Simulation summary

HSE06 + spin-orbit coupling gives the interface of silicon with Si1−xGex (x = 0.0625) on Ge(001) a conduction-band edge of Si0.9375Ge0.0625 above that of Si of 0.0451 eV, a valence-band edge of Si above that of Si0.9375Ge0.0625 of -0.0453 eV, a calculated bandgap of Si of 0.469 eV and a calculated bandgap of Si0.9375Ge0.0625 of 0.468 eV. HSE06 + spin-orbit coupling predicts that In0.1875Al0.8125As/AlAs0.75P0.25 on AlAs(110) has a conduction-band edge of AlAs0.75P0.25 above that of In0.1875Al0.8125As of -0.126 eV, a valence-band edge of In0.1875Al0.8125As above that of AlAs0.75P0.25 of 0.281 eV, a calculated bandgap of In0.1875Al0.8125As of 1.82 eV and a calculated bandgap of AlAs0.75P0.25 of 1.97 eV.